compound; system; theory; remark; result
Pt2Ge/diamond(111) interface; -; r2SCAN meta-GGA; -; interface energy 3.37 J/m²
Ga occupying the Si site at the SiO2/Si(111) boundary, graded model; 1.95×10¹⁴ atoms/cm²; r2SCAN meta-GGA; "energies inside the insulator are largely the cost of charging the slab; an idealized interface; this method failed its lab check"; "energy relative to the main interface site (in place of Si, in the interior of Si) 0.05 eV; energy relative to the main interface site (in place of Si, in the sixth atomic layer of Si) 0.04 eV; energy relative to the main interface site (in place of Si, in the third atomic layer of Si) 0.00 eV; energy relative to the main interface site (in place of Si, in the first atomic layer of Si) 0.38 eV; energy relative to the main interface site (in place of Si, in the second atomic layer of Si) 0.15 eV; energy relative to the main interface site (in place of Si, in the interior of SiO2) 4.62 eV"
Hf0.7Ti0.3O2/gallium nitride stack; -; r2SCAN with hybrid band edges; "a learned potential made the glass; this method failed a lab check: barrier for electrons"; electron barrier 1.182 eV
tetragonal silver gallium sulfide (110) grown on tetragonal silver aluminum sulfide (110), coincidence cell 3; -; HSE06 hybrid DFT; this method missed its lab check; "valence offset (film less substrate) 0.28 eV; conduction offset (film less substrate) -0.63 eV"
zirconium monosilicide/silicon(110) interface, with interfacial Mo; -; r2SCAN with HSE06 band edges; this method failed its lab check; "electron barrier 0.39 eV; hole barrier 0.73 eV"
monolayer MoSSe (S side down) on NiTe2; -; r2SCAN+rVV10; -; "unrelaxed work of separation 0.305 J/m²; spacing 3.409 Å; work function of the contact 4.656 eV; change of vacuum level on adding the sheet -0.559 eV"
MoSi2-type TaNi2(110)/bcc niobium(110) junction; -; r2SCAN+rVV10; -; "work of separation 4.54 J/m²; shortest distance across 2.62 Å; contact potential 0.15 eV"
Al0.4375Ga0.5625As0.9375Sb0.0625/Al0.25Ga0.75As0.625Sb0.375 on InP(001); -; HSE06 with spin–orbit coupling; -; "electron barrier from the first layer into the second -0.009 eV; hole barrier from the first layer into the second -0.252 eV; theoretical first layer's gap 1.246 eV; theoretical second layer's gap 0.985 eV"
orthorhombic hafnium monosilicide (210)/monoclinic hafnium trisulfide (001) junction; -; r2SCAN+rVV10; -; "shortest distance across 2.27 Å; interface dipole -0.54 eV"
orthorhombic red lead (100)/tetragonal tin dioxide (110) junction; -; r2SCAN+rVV10; -; "work of separation 0.74 J/m²; shortest distance across 2.09 Å; interface dipole -0.68 eV"
InAs/CdSe on CdSe(110); -; HSE06 with spin–orbit coupling; this method failed a lab check: barrier for electrons; electron barrier from the first layer into the second 0.316 eV
tetragonal lanthanum oxyfluoride (001)/fcc platinum(100) junction; -; r2SCAN+rVV10; "an idealized interface; this method failed its lab check"; "inverse interface capacitance with frozen ions -1.0 m²/F; added equivalent oxide thickness with frozen ions -0.3 Å"
La substituting for Co at the CoSi2(110)/Si(110) interface; 1.59×10¹⁴ atoms/cm²; HSE06 hybrid DFT; "another sort of site lies lower; the contact is strongly strained; a lone dopant may differ; an idealized interface; the same calculation in r2SCAN failed its lab check"; segregation energy (from the interior of CoSi2) -2.58 eV
C in place of As at the interface of Al(001) on GaAs(001), ending in As; 1.56×10¹⁴ per cm²; HSE06 hybrid DFT; "an idealized interface; the same calculation in r2SCAN failed its lab check on Si and Ge"; "energy relative to the main interface site (in place of As, in the interior of GaAs) 0.89 eV; energy relative to the main interface site (in place of As, in the third atomic layer of GaAs) 0.38 eV; energy relative to the main interface site (in place of As, in the first atomic layer of GaAs) 0.00 eV"
niobium carbide (100)/single-layer α-In2Se3 (tetrahedral indium down); -; r2SCAN+rVV10; -; "unrelaxed work of separation 0.494 J/m²; spacing 3.12 Å; work function of the contact 3.650 eV; change of vacuum level on adding the sheet 1.685 eV"
cubic hafnium dodecaboride (110)/tetragonal CdZnTe2(100) [zincblende (110)] junction; -; r2SCAN+rVV10; -; "shortest distance across 2.19 Å; interface dipole 0.50 eV"
cubic zinc selenide (110)/orthorhombic strontium pyroniobate (010) junction; -; r2SCAN+rVV10; -; "work of separation 0.78 J/m²; shortest distance across 2.08 Å; interface dipole 1.42 eV"
Ti2Pd/AlGaN2(0001) interface; -; r2SCAN with HSE06 band edges; this method failed its lab check; "electron barrier 0.45 eV; hole barrier 3.74 eV"
In0.125Al0.875As0.9375Sb0.0625/In0.0625Ga0.9375As0.5625Sb0.4375 heterostructure, strained to InP (001); -; HSE06 with spin–orbit coupling; -; "electron barrier from the first layer into the second -0.301 eV; hole barrier from the first layer into the second -0.678 eV; theoretical first layer's gap 1.627 eV; theoretical second layer's gap 0.648 eV"
As in place of P at the interface of Au(001) on InP(001); 1.43×10¹⁴ per cm²; HSE06 hybrid DFT; "an idealized interface; the same calculation in r2SCAN failed its lab check on Si and Ge"; "segregation energy (from the interior of InP) -0.06 eV; shift of the electron barrier (doped less clean) 0.00 eV"
potassium niobate/BaSn0.75Ti0.25O3 heterostructure, strained to BaSn0.75Ti0.25O3 (001); -; a dielectric-dependent hybrid with spin–orbit coupling; this method failed a lab check: barrier for electrons; electron barrier from the first layer into the second 0.994 eV
TiPt3 on BP(001); -; r2SCAN meta-GGA; -; interface energy 1.30 J/m²
hexagonal samarium(0001)/rhombohedral Ca2AsI(10-14) junction; -; r2SCAN+rVV10; -; "shortest distance across 3.10 Å; interface dipole 0.93 eV"
film of AlB2-type yttrium disilicide (10-10) on monoclinic titanium trisulfide (001); -; r2SCAN+rVV10 with HSE06 band edges; this method failed a lab check: a barrier's change between two metals on one substrate; "electron barrier 0.27 eV; hole barrier 0.82 eV"